{"compound": "Ir4HfLa2Si3", "space_group": "P-4m2", "method": "r²SCAN", "nearest neighbours (Ir–Si) [Å]": 2.44, "nearest neighbours (Hf–Ir) [Å]": 2.62, "nearest neighbours (La–Ir) [Å]": 3.18}
{"compound": "SnZrLa", "space_group": "P4/nmm", "method": "r²SCAN", "nearest neighbours (Zr–Sn) [Å]": 3.08, "nearest neighbours (La–Sn) [Å]": 3.32}
{"compound": "Sr2CuO5C", "space_group": "I-42m", "method": "r²SCAN", "nearest neighbours (C–O) [Å]": 1.29, "nearest neighbours (Cu–O) [Å]": 1.93, "nearest neighbours (Sr–O) [Å]": 2.55}
{"compound": "SnLi2Na4O5", "space_group": "I4mm", "method": "r²SCAN", "nearest neighbours (Li–O) [Å]": 1.97, "nearest neighbours (Sn–O) [Å]": 1.97, "nearest neighbours (Na–O) [Å]": 2.27}
{"compound": "IrRh5V2", "space_group": "Amm2", "method": "r²SCAN", "nearest neighbours (V–Ir) [Å]": 2.64, "nearest neighbours (V–Rh) [Å]": 2.64}
{"compound": "NpTlGeO5", "space_group": "C2/c", "method": "r²SCAN", "nearest neighbours (Ge–O) [Å]": 1.77, "nearest neighbours (Np–O) [Å]": 2.07, "nearest neighbours (Tl–O) [Å]": 2.68}
{"compound": "Au2Pd6BP", "space_group": "R-3", "method": "r²SCAN", "nearest neighbours (Pd–B) [Å]": 2.08, "nearest neighbours (Pd–P) [Å]": 2.42, "nearest neighbours (Au–P) [Å]": 2.55}
{"compound": "In5RhY", "space_group": "P4/mmm", "method": "r²SCAN", "nearest neighbours (Rh–In) [Å]": 2.75, "nearest neighbours (In–In) [Å]": 2.95, "nearest neighbours (Y–In) [Å]": 3.23}
{"compound": "AuIr2Mg8", "space_group": "C2/m", "method": "r²SCAN", "nearest neighbours (Mg–Ir) [Å]": 2.65, "nearest neighbours (Mg–Au) [Å]": 2.76}
{"compound": "Cu2NaSbCl6", "space_group": "R-3", "method": "r2SCAN+rVV10", "nearest neighbours (Cu–Cl) [Å]": 2.22, "nearest neighbours (Sb–Cl) [Å]": 2.67, "nearest neighbours (Na–Cl) [Å]": 2.74}
{"compound": "AlNiDy", "space_group": "P-62m", "method": "r²SCAN", "nearest neighbours (Ni–Al) [Å]": 2.52, "nearest neighbours (Dy–Ni) [Å]": 2.84}
{"compound": "YRh2P2", "space_group": "P4/nmm", "method": "r²SCAN", "nearest neighbours (Rh–P) [Å]": 2.31, "nearest neighbours (Y–P) [Å]": 3.07}
{"compound": "In2Ni4La3", "space_group": "C2/m", "method": "r²SCAN", "nearest neighbours (Ni–Ni) [Å]": 2.51, "nearest neighbours (Ni–In) [Å]": 2.59, "nearest neighbours (La–Ni) [Å]": 2.79}
{"compound": "TcTl2Cl2F4", "space_group": "C2/m", "method": "r²SCAN", "nearest neighbours (Tc–F) [Å]": 1.94, "nearest neighbours (Tc–Cl) [Å]": 2.37, "nearest neighbours (Tl–F) [Å]": 2.86}
{"compound": "Pd6Ce3Sb5", "space_group": "Pmmn", "method": "r²SCAN", "nearest neighbours (Pd–Sb) [Å]": 2.62, "nearest neighbours (Pd–Pd) [Å]": 2.77, "nearest neighbours (Ce–Pd) [Å]": 3.31, "nearest neighbours (Ce–Sb) [Å]": 3.31}
{"compound": "PmTl3Sb2S6", "space_group": "C2/m", "method": "r2SCAN+rVV10", "nearest neighbours (Sb–S) [Å]": 2.75, "nearest neighbours (Pm–S) [Å]": 2.81, "nearest neighbours (Tl–S) [Å]": 3.17}